Calculations on Ba$_{4}$NiCu$_{4}$Ga in No. 11 with a learned potential, on a structure that the potential relaxed and DFT didn't yield a MLIP-relaxed volume (no DFT relaxation) of 27.95 Å³/atom, a MLIP formation energy (MLIP-relaxed structure, no DFT relaxation) of -0.073 eV per atom and a MLIP energy above competing phases (MLIP-relaxed structure, no DFT relaxation) of 68 meV atom⁻¹. With r2SCAN+rVV10, we obtain for KCa$_{2}$La$_{5}$Eu$_{4}$ in No. 164 a V/N of 41 Å³/atom. With r2SCAN+rVV10, we obtain for Cd$_{14}$GeTe$_{16}$ in No. 1 a V/N of 34 Å³/atom. With r2SCAN+rVV10, we obtain for In$_{23}$CmAs$_{8}$Se$_{24}$ in No. 8 (remark: the magnetic order is undecided) a max. atomic moment of 6.69 Bohr magnetons, a saturation magnetization of 0.05 T and a FM stabilisation energy against the most favourable competing order of 0.0 meV per magnetic atom. Calculations on Mn$_{2}$FeSn$_{3}$ in No. 65 with r²SCAN yield an incompressibility of 74 GPa. Calculations on Lu$_{4}$CoIr$_{3}$ in No. 229 with r²SCAN yield an incompressibility of 143 GPa. With derived from HSE06, and from the study of doping limits (r2SCAN, against HSE06's band edges), we obtain for Cu3PS4 in Pmn21 an energy difference between the n-type and p-type doping limits of 2.32 eV. Calculations on BaIrGeO in No. 129 with r2SCAN+rVV10 yield a density of 9.22 g/cc, a decomposition energy (negative if stable) of 5 meV atom⁻¹, a cohesive energy of the solid of 5.79 eV per atom and a density of states at the Fermi energy of 0.15 per eV per atom. With PBEsol, we obtain for Y$_{3}$Co$_{8}$Ge in No. 194 (compare: mixture) a volume calculated with the PBEsol functional of 14.08 Å³/atom, a PBEsol formation energy of -0.261 eV per atom and a largest magnetic moment on any atom in GGA-PBEsol of 1.42 Bohr magnetons. Calculations on CsSbSe$_{2}$ in No. 2 with r2SCAN+rVV10 yield a modulus of rigidity of 9 GPa and a Young's modulus E of 24 GPa. Calculations on CsCl-type PdAl with r²SCAN yield a V/N of 14 Å³/atom. Calculations on Ti8Sn15TeO48 in Cmm2 with HSE06 yield a theoretical band gap with SOC of 2.37 eV and a decomposition energy (negative if stable) of 55 meV atom⁻¹.